DFT results

Within LAK on r²SCAN geometries, an O atom (bonded to 2 Ga and 1 Zn at 1.83 to 1.98 Å) in amorphous 1:3:2 indium-gallium-zinc oxide (defect-free, quenched sample 2) (remark: such values missed their lab check; a learned potential made the glass) is found to have a ¹⁷O C_Q of 3.60 MHz.
An N atom (in C6H17N2OZr; bonded to 2 C and Zr, and to Ga of the surface) of the adsorbed product of the step O-Zr(NEtMe)3* + H2O → O-Zr(NEtMe)2(OH)* + HNEtMe (earlier: Zr(NEtMe)4 binds at O-H and loses NEtMe as HNEtMe) on amorphous InGaZnO4 with 6.9 OH per nm² (coverage 0.86 per nm²) was studied in r²SCAN ΔSCF on r²SCAN+rVV10 geometries (remark: its lab check passed, but had no case like this; one small patch, and a learned potential made the glass; the surface is metastable, as it has a lower form; the product may have lower forms), where its nitrogen 1s ionisation energy referred to the adsorbate-free surface's vacuum level after calibration against a single measured line equals 403.48 eV.
gaseous B(GeH3)Cl2 (name: dichloro(germyl)borane) was studied in ωB97M-V without VV10//ωB97X-D3(BJ) (remark: not checked against measurements), where its mean static electronic polarisability equals 11.3 Å3.
Within r²SCAN+rVV10, InMe3 adsorbed on amorphous SiO2 with 2.1 OSiMe3 and 2.1 OH per nm² (coverage 0.69 per nm², intact) (remark: not checked against measurements; distant slab atoms move, so it may depend on the cell's size; one small patch, and a learned potential made the glass; the surface is metastable, as it has a lower form) is found to have an E_ad (negative values indicate attraction to the surface) of -0.87 eV.
The reaction Mo(C6H6)2 → C12H11Mo* + H* (by C-H scission, on the surface's metal atoms) at a full inhibitor layer of acetic acid (bound by AcOH → C2H3O2* + ½ H2; 5.6 per nm²) on bare (100) face of TiN (1.78 nm² cell) was studied in rev-vdW-DF2//r²SCAN+rVV10 (remark: not checked against measurements; from a constrained structure, not a true saddle), where its E_TS − E_IS, with the adsorbed state as initial state (IS) equals 4.75 eV.
Within r²SCAN+rVV10, Al0.67Sc0.33N:P (wurtzite, 4.17% of anion sites substituted) (stress-free, one quasi-random Al32Sc16P2N46 cell) (remark: this method missed its lab check) is found to have a square of the thickness-mode electromechanical coupling factor k_t of 14.6 %.
Within r²SCAN+rVV10 with HSE06 band edges, a boron substitutional on antimony in rhombohedral Sb2Te3 [R-3m, no. 166] (remark: a further charge may be stable; this method missed its lab check) is found to have a sole stable charge state of 0.00 e.
Within ωB97X-D3(BJ), the gas-phase reaction Al(CH3CH(CH3)O)(CH3)2 + Si(OCH3)(OSiH3)3 → Al(OSi(OSiH3)3)(CH3CH(CH3)O)(CH3) + C2H6 (second reactant: a molecular model of a methoxy group; surface modeled: silica) is found to have a length of the first reactant's aluminum–carbon bond undergoing reaction of 1.95 Å, a Mayer's bond order for the reacting aluminum-carbon bond in the first-listed reactant of 1.08, a net charge on the Al atom in reactant 1 by Hirshfeld partitioning of 0.61 e, a d(C–O) of the reacting bond in the second reactant of 1.42 Å, a Mayer bond index for the C-O bond that reacts in the second reactant of 0.87 and a Hirshfeld partial charge on the C atom of the second reactant of -0.02 e.
A Ti atom (bonded to 3 N at 2.07 to 2.10 Å and 2 O at 2.15 to 2.37 Å; 2.1 Å from the defect's centre; in the electrode's outer plane that the polarization points away from) at an O vacancy (1.3 Å outside the electrode's outer plane that the polarization points away from) in a stack of orthorhombic-phase Hf0.5Zr0.5O2 with TiN(111) top and bottom electrodes and 5.6 O atoms added per nm² was studied in PBEsol ΔSCF on r²SCAN geometries (remark: atoms' shifts narrowly missed their lab check; one small model of the interface; the oxide has a head-to-head domain wall), where its E_B(Ti 2p3/2) relative to E_F, calibrated to one measured peak equals 455.23 eV, its ΔBE of Ti 2p (reference: mean line inside the electrode, defect absent) equals -0.36 eV, its initial-state part of ΔE_B(Ti 2p) w.r.t. the mean E_B of interior electrode sites with the defect absent equals -0.19 eV and its ΔE_B(Ti 2p), final-state component, with zero at the mean line inside the electrode of the defect-free stack equals -0.17 eV.
Within DFT (LDA), antipolar orthorhombic (Pbca) Hf0.5Zr0.5O2 doped with 18.8 cat.% Al, charge-compensated by oxygen vacancies on 4.69% of the O sites (stress-free, one quasi-random Hf13Zr13Al6O61 cell) (remark: not checked against measurements) is found to have an energy referenced to the polar Pca21 structure of -7.5 meV per formula unit.
Within CCSD(T)//ωB97X-D3(BJ), the gas-phase dissociative ionization e⁻ + GaMe(OMe)2 → GaMe(OMe)⁺ + OCH3 + 2 e⁻ (remark: not checked against measurements) is found to have an E_th (thermochemical, 0 K) of 10.60 eV.
Within r²SCAN+rVV10, antipolar orthorhombic (Pbca) ZrO2 doped with 3.12 cat.% Ba, charge-compensated by oxygen vacancies on 1.56% of the O sites (clamped to the polar phase's (111) plane at +3% biaxial strain, in its own lowest orientation, one quasi-random Zr31BaO63 cell) is found to have a Bader charge of Ba (average) of 1.55 e, a Bader charge of Zr (average) of 2.69 e and a Bader charge of O (average) of -1.35 e.
Within optB88-vdW//rev-vdW-DF2, SiH3OC(CH3)(CHC(CH3)(O)) on CoSi(100), mixed Co/Si termination (remark: the same calculation in rev-vdW-DF2 missed its lab check; a lower, chelated state may have been missed) is found to have an adsorption energy, with more negative values meaning stronger binding of -2.84 eV and an E_form using CH4, H2O, SiH4 and H2 gases as references of 2.16 eV.
a stack of α-In2Se3-type Ga2Se3 (fourfold side down), α-In2Se3-type Ga2Se3 (fourfold side up) and α-In2Se3-type Ga2Se3 (fourfold side up) (bottom to top) in AbBcA BaCcB CbAaC stacking (sites lettered from the bottom, anions in capitals) was studied in rev-vdW-DF2 (remark: not checked against measurements; rough, as the gap is nearly or fully closed), where its difference in mean electrostatic potential at the atomic sites (layer 2 minus layer 1, counted from the bottom) equals -4.7 mV and its difference in mean electrostatic potential at the atomic sites (layer 3 minus layer 2, counted from the bottom) equals 861.2 mV.
Within DFT-r2SCAN, a-In-Ga-Zn-O (In:Ga:Zn = 1:2:1) containing an F_i defect (charge -1, as a fluoride ion, with F bonded to Ga at 1.91 Å) (remark: a learned potential made the glass) is found to have a largest harmonic vibrational wavenumber with only the defect atoms free to move of 398 cm^-1 and a Bader effective charge of that F of -0.81 e.
Within r²SCAN+rVV10, the removal of one surface atom as SiF(g) on (2×1)-reconstructed Si(100) with OH/H-capped dimers (one of each per dimer, every OH on the same side of the row) after OH→F exchange of 1.7 per nm² (1.18 nm² cell) (remark: not checked against measurements; an upper bound) is found to have an E_removal (easiest site found, any ligands from the surface) of 6.22 eV.
Within B3LYP-D4/C-PCM, the first intermediate in the aqueous cleavage of the Si-O bond of Si(OH)2F-OSiH3 (a cluster model of SiO2) by water (helped by H2SO4) (3 further explicit waters, etchant at 1 mol/L, its parts already together, associative path; at this point: adduct) is found to have a Si–O(leaving group) distance of 1.642 Å.
An oxygen substitutional on phosphorus in cubic InP [F-43m, no. 216] (neutral, 1 unpaired electron) was studied in DFT-HSE06, where its on-site IFC of O (softest axis) equals 4.1 eV/Å², its intermediate principal on-site spring constant k_mid of oxygen equals 4.1 eV/Å² and its largest eigenvalue of the on-site force-constant matrix of O equals 4.5 eV/Å².
Within rev-vdW-DF2//r²SCAN+rVV10, ZrCl4 adsorbed on a bare GaAs(110) slab (coverage 0.74 per nm², intact) (remark: the same calculation in r2SCAN+rVV10 missed its lab check) is found to have an E_ad (negative values indicate attraction to the surface) of -0.94 eV.
A substrate-free layer, 1.75 nm thick, parallel to the (100) plane of W [Im-3m, no. 229] (11 atomic layers, 300 K, current along [001]) was studied in DFT-r2SCAN (remark: not checked against measurements), where its ballistic conductance per unit width equals 15.6 G₀/nm, its ballistic electrical conductance divided by cross-section area equals 0.695 ×10¹⁵ S/m², its per-area ballistic conductance ratio (G/A)/(G/A)_bulk equals 0.794 and its σ/σ_bulk in the constant relaxation time approximation with τ = τ_bulk equals 0.386.
A surface Mo atom (bonded to 2 O and 10 Mo, and to O of the adsorbate; 1.1 Å below the adsorbate-free surface's top heavy atom) beside reacted HCOOH (split into CHO2 (on Mo) and H (on O)) on Mo(110), with half a layer of O in threefold hollows (2×1) (coverage 0.89 per nm²) was studied in r²SCAN on r²SCAN+rVV10 geometries (remark: other products may be lower), where its ground-state Bader charge of Mo equals 0.72 e and its QTAIM charge of Mo in the presence of the core hole, including the hole's charge equals 0.26 e.
Within LDA + Kubo-Greenwood on PBEsol geometries, randomly placed S atoms on C sites in TaC [Fm-3m] (12.0 per 100 lattice sites, or 24% of the C sites, atoms at rest, averaged over directions) (remark: not checked against measurements) is found to have a residual resistivity ρ_0 of 96.2 μΩ-cm and a ratio of residual resistivity ρ_0 to defect content of 8.0 μΩ cm per % of sites.
transition state 1 of the aqueous reaction in which water, aided by H2SO4, splits the Si–N bond of the Si nitride model cluster Si(OH)3-NHSiH3 (3 further explicit waters, etchant at 1 mol/L, its parts already together, associative path; at this point: Si-O forms) was studied in B3LYP-D4/C-PCM, where its Si–N(leaving group) distance equals 1.873 Å, its imaginary-mode frequency ν_i (magnitude) equals 134 cm^-1, its forming Si–O bond distance equals 2.328 Å and its angle between the incoming and leaving groups at the reaction center equals 178 degrees.
Within r²SCAN+rVV10//rev-vdW-DF2, the dissociation of NHN* into N2* and H* on N-terminated ε-TaN(10-11) (remark: not checked against measurements) is found to have a ΔE_rxn (species adsorbed separately) of -0.34 eV.
Within a collision-limit estimate on ωB97M(2)//PBE0-D3(BJ), the gas-phase reaction GaMe2Et → GaMe2 + Et (remark: not checked against measurements) is found to have a maximum possible log10 k∞ at 200 °C, k∞ in s⁻¹ of -14.0, a maximum possible log10 k∞ at 300 °C, k∞ in s⁻¹ of -8.2 and a maximum possible log10 k∞ at 400 °C, k∞ in s⁻¹ of -4.1.
SiF2(a) → SiF(a) + F(a) on the Ru(0001) facet was studied in harmonic transition-state theory on RPBE//rev-vdW-DF2, where its lg(k_fwd/s⁻¹) at 200 °C equals 1.3, its lg(k_fwd/s⁻¹) at 300 °C equals 3.3, its lg(k_fwd/s⁻¹) at 400 °C equals 4.7, its log10 of the reverse rate constant in s⁻¹ at 300 °C, per site at unit coverages equals 9.5 and its log10 of the reaction probability per gas-surface collision at 300 °C equals 0.0.
substitutional N at the O site in a-InGaZnO with In:Ga:Zn = 3:1:2 (at an O site originally bonded to In at 2.07 Å, In at 2.13 Å, In at 2.15 Å) was studied in HSE06 (relaxed in HSE06) (remark: a learned potential made the glass; not checked against measurements, and a related check on crystals missed; one site in one model; includes a lasting rearrangement of the glass), where its effective electron correlation energy (U) equals 0.93 eV.
MoO2Br2 adsorbed on Si-terminated tetragonal MoSi2(112) was studied in optB88-vdW//rev-vdW-DF2 (remark: the same calculation in rev-vdW-DF2 missed its lab check on binding energies; some starts fell apart, so it may be short-lived), where its free energy of adsorption with harmonic vibrational contributions at 200 °C and 10 Pa equals -1.66 eV, its free energy of adsorption with harmonic vibrational contributions at 300 °C and 10 Pa equals -1.38 eV and its free energy of adsorption with harmonic vibrational contributions at 400 °C and 10 Pa equals -1.09 eV.
Within transition-state theory on ωB97M-V//r²SCAN+rVV10, the etch step *Al + *OH + HF(g) + HF(g) → *Al-F + HF(g) + H2O(g) (HF turning OH into H2O, with a second HF as the proton's relay) on amorphous Al2O3 slab with an areal density of 7.2 OH per nm² (1.11 nm² cell) (remark: not checked against measurements; one patch of a glass that a learned potential made; other bonds change too; the products lie above the transition state; the surface is metastable, as it has a lower form) is found to have a log10(k/s⁻¹) from the adsorbed state at 25 °C of 6.0, a log10(k/s⁻¹) from the adsorbed state at 250 °C of 8.9 and a log10(k/s⁻¹) from the adsorbed state at 600 °C of 10.5.
The reaction O-H* + HfCp(OMe)3 → O-Hf(OMe)3* + CpH (HfCp(OMe)3 = (cyclopentadienyl)trimethoxohafnium) on amorphous TiO2 with 4.1 OH per nm² (1.46 nm² cell) was studied in rev-vdW-DF2//r²SCAN+rVV10 (remark: r2SCAN+rVV10 missed its lab check on barriers; a higher saddle may lie on the way; one patch of a glass that a learned potential made), where its E_TS − E_IS, with the adsorbed state as initial state (IS) equals 0.90 eV and its apparent activation energy relative to the separated reactants equals -0.97 eV.
Within r²SCAN+rVV10 + harmonic transition-state theory on rescaled rev-vdW-DF2 geometries and vibrations, outdiffusion of oxygen at the Al3Ti(110) surface with Al termination (1.4 O atoms/nm², from its most stable site 2.15 to 5 Å deep to that up to 2.15 Å deep) (remark: not checked against measurements) is found to have a log₁₀(k/s⁻¹) at 200 °C of 9.7, a log₁₀(k/s⁻¹) at 300 °C of 10.2 and a log₁₀(k/s⁻¹) at 400 °C of 10.5.
Within ωB97M-V//ωB97X-D3(BJ), the CBrI2⁻ + F dissociation channel of electron attachment to an isolated CFBrI2 molecule (remark: not checked against measurements) is found to have an E_th (thermochemical, 0 K) of 2.01 eV.